We ran r²SCAN+rVV10 shifted to the HSE06 gap on Ra2VS4 (space group P21/m) and found that its computed absorption onset relative to the band gap is 0.07 eV, its direct-transition absorption onset at α = 10 × 10⁴ cm⁻¹ is 3.70 eV, its direct absorption coefficient at 589 nm is 2.3 per μm and its ideal solar cell efficiency η (thickness L = 0.5 μm, direct absorption) is 16.9 %. When rhombohedral LaOF (space group R-3m) is calculated with DFT (r2SCAN), the n(F 2p) per atom summed over filled states is 5.5 and the band center ε_2p − E_VBM of occupied F states is -3.82 eV. When KV(SO4)2 (space group R-3) is calculated with r²SCAN+U, the conduction-band effective mass is 11.00 m_e. When cubic lead hafnium oxide is calculated with DFT (r2SCAN), the E_form is -2.7 eV/atom. We ran DFT (r2SCAN) on NaPtTeO6 (space group P-31c) and found that its n(Pt 5d) per atom summed over filled states is 7.3, its normalized first moment of the occupied Pt 5d projected density of states about EF is -4.24 eV, its n(Te 5s) per atom summed over filled states is 0.8, its normalized first moment of the occupied Te 5s projected density of states about EF is -9.76 eV, its n(Te 5p) per atom summed over filled states is 1.2 and its normalized first moment of the occupied Te 5p projected density of states about EF is -5.72 eV. When Ag2TeSeS2 (space group Cc) is calculated with r²SCAN+rVV10, the me* at 10° from [10−1] is 1.1 m_e and the effective electron mass m*e (⊥ to that direction) is 0.50 m_e. When PrO (space group Fm-3m) is calculated with DFT (r2SCAN), the fraction of daylight transmitted by a 10-nm-thick film is 67 % and the mean imaginary dielectric constant ε₂ due to interband transitions at wavelengths of 800 to 2500 nm is 0.83. We ran DFT (r2SCAN) on Ca2MgIr2 (space group Immm) and found that its elastic constant C44 is 27.1 GPa, its elastic constant C55 is 41.1 GPa and its elastic constant C66 is 40.1 GPa.